DFT results

Q: What does r2SCAN+U+rVV10 give for trigonal rubidium thallium manganese chloride (RbTl3Mn2Cl9) [P-3m1, No. 164]?
A: The formation energy per atom is -1.4 eV atom⁻¹.

Q: What does r2SCAN+rVV10 give for orthorhombic lanthanum platinum arsenide (La2PtAs) [Cmcm, No. 63]?
A: The EFG tensor eigenvalue V_zz for As is 1.24 ×10²¹ V/m², the η of the EFG at As is 0.91, the magnitude of e²qQ/h at the As site is 9.31 MHz and the highest NQR transition frequency for As is 5.26 MHz.